CuInSiS4 (space group I-4)
functional: DFT-PBEsol
remark: doubtful: two programs disagree under PBEsol
directionally averaged hole effective mass (harmonic mean): 1.304 mₑ

hafnium titanium nitride HfTi<sub>5</sub>N<sub>6</sub> (space group No. 123)
functional: vdW-DF3-opt1
average volume per atom: 9.8 Å3/atom

intermetallic Nb<sub>5</sub>Ga (space group No. 10)
functional: optPBE-vdW
density of states within about 0.2 eV of the Fermi energy: 0.896 states/eV per atom

strontium zirconium oxide Sr<sub>6</sub>ZrO<sub>8</sub> (space group No. 225), under uniaxial strain of +3% in the [111] direction
functional: CAM-B3LYP
calculated lowest direct band-gap energy E<sub>dir</sub>: 8.207 eV

Y6AlGaN2 (space group Fm-3m)
functional: DFT-HSE06
K<sub>0</sub>: 94 GPa

TiFeNiAl (space group F-43m)
functional: PBEsol+DMFT
max. long-lived d moment (PM state): 0.497 μ_B
largest instantaneous d-shell moment m<sub>inst</sub>: 1.721 μ_B
quasiparticle mass enhancement 1/Z: 1.606

francium potassium iodide FrKI<sub>2</sub> (space group No. 166), biaxially strained by +3% in the (0001) plane
functional: BEEF-vdW
average volume per atom: 57.6 Å3/atom

CdThF6 (space group Fm-3m)
functional: DFT-r2SCAN
static dielectric constant κ: 5.6